dissociation of adsorbed CF$_2$CO into adsorbed CFCO and F on Ru(0001) by optB88-vdW//rev-vdW-DF2 (remark: not checked against measurements) => reaction energy (each species adsorbed separately) -0.70 eV
methylated amorphous SiO2 (a model of SiOCH), with 2.8 Si-CH3 and 1.4 OH per nm², reaction O-[C3H9Si]* + Ta(NMe2)5 → O-Ta(NMe2)4* + [C3H9Si]NMe2 (Ta(NMe2)5 = pentakis(dimethylamido)tantalum) at a full inhibitor layer of (dimethylamino)trimethylsilane (bound by SiMe3(NMe2) + H* → SiC3H9* + C2H7N; 0.7 per nm²), 1.45 nm² cell by optB88-vdW//r2SCAN+rVV10 (remark: not checked against measurements; one patch of a glass that a learned potential made; the separated products may be too high; the slab may have a lower form) => reaction energy (from the separated reactants to the separated products) -0.57 eV
MoO$_2$I$_2$* + AlH$_3$* → AlH$_3$I* + MoO$_2$I* on Mo(110) by RPBE//rev-vdW-DF2 (remark: this method puts whole depositions too far uphill; a bond is so stretched that an adsorbate may be little more than its pieces) => reaction energy (each species adsorbed separately) 0.35 eV